[HSE06 with spin-orbit coupling] CdGe5Te6 (P3m1): HSE06 direct–fundamental gap difference including SOC = 0.07 eV, HSE06 band gap reduction due to spin-orbit coupling = 0.20 eV